Simulation summary

Task: estimate the r2SCAN+DMFT at 600 K with a fixed double counting result for DyFeB4 in P4/mmm (remark: 4f levels left out).
Answer: daylight transmittance of a metal's 10 nm film by DMFT 29 %, paramagnet's gap in DMFT's optics 0.0 eV, weight of the conductivity under 0.5 eV by DMFT, as a share of the bands' 71 %, absorption coefficient at 5000 nm by DMFT 23.2 per μm, reflectance at 5000 nm by DMFT 82 % and solar absorptance of a flat surface by DMFT 52 %

Q: What does r2SCAN+DMFT at 600 K with no U on the anions and a fixed double counting give for FeCoP2 in P21/c?
A: The daylight transmittance of a metal's 10 nm film by DMFT is 28 %, the weight of the conductivity under 0.5 eV by DMFT, as a share of the bands' is 92 %, the absorption coefficient at 5000 nm by DMFT is 23.3 per μm, the reflectance at 5000 nm by DMFT is 85 % and the solar absorptance of a flat surface by DMFT is 52 %.

Task: estimate the r2SCAN+DMFT at 600 K with no U on the anions and a fixed double counting result for triiron nitride in C2221, No. 20.
Answer: daylight transmittance of a metal's 10 nm film by DMFT 20 %, paramagnet's gap in DMFT's optics 0.0 eV, weight of the conductivity under 0.5 eV by DMFT, as a share of the bands' 75 %, absorption coefficient at 5000 nm by DMFT 32.2 per μm, reflectance at 5000 nm by DMFT 86 % and solar absorptance of a flat surface by DMFT 36 %

Q: What does r2SCAN+DMFT at 600 K with a fixed double counting give for the Co-Ir compound Co3Ir in Pm-3m, No. 221?
A: The daylight transmittance of a metal's 10 nm film by DMFT is 15 %, the paramagnet's gap in DMFT's optics is 0.0 eV, the weight of the conductivity under 0.5 eV by DMFT, as a share of the bands' is 79 %, the absorption coefficient at 5000 nm by DMFT is 61.6 per μm, the reflectance at 5000 nm by DMFT is 94 % and the solar absorptance of a flat surface by DMFT is 21 %.